First-principles data

BaPbTi2O6 (P4/mmm, tetragonal) by DFT (LDA) → formation energy per atom -3.1 eV/atom